- substitutionally Ta-doped Zn₂SnO₄ (P₄₁₂₂) (12.5% of Sn sites, 1.5×10²¹ cm⁻³), neutral dopants in a periodic supercell, undoped r2SCAN lattice parameters: r²SCAN (remark: not checked against measurements) change from spin-orbit coupling in the Fermi level's depth in the band (undoped host with as many electrons in rigid bands) 0.000 eV
- Te-site-doped ZnTe (F-43m) with 5.6×10²⁰ Sb atoms per cm³ (3.12% of that sublattice), periodically repeated neutral impurities, r2SCAN+rVV10 lattice of the pure host: r²SCAN (remark: not checked against measurements) change from spin-orbit coupling in the Fermi level's depth in the band (undoped host with as many holes in rigid bands) 0.132 eV
- In2O3 (Ia-3) with P on 3.12% of the In sites (9.5×10²⁰ cm⁻³), periodic array of neutral dopants, site beside 6 O, at the undoped r2SCAN lattice, site symmetry 2: r²SCAN (remark: not checked against measurements) change from spin-orbit coupling in the Fermi level's depth in the band (undoped host with as many electrons in rigid bands) -0.002 eV